Computed values

- Ba2SrS3 in Immm: SOGGA11 volume per atom 32.1 Å^3/atom
- SrSnSeO6 in P312: PBE0-1/3 stiffness matrix element C33 124.7 GPa, stiffness matrix element C44 42.53 GPa, Poisson's ratio (Hill) 0.291, aggregate compressional wave velocity VP 5.928 km s⁻¹, polycrystalline transverse sound velocity 3.216 km s⁻¹, θD from the mean sound velocity 449.1 K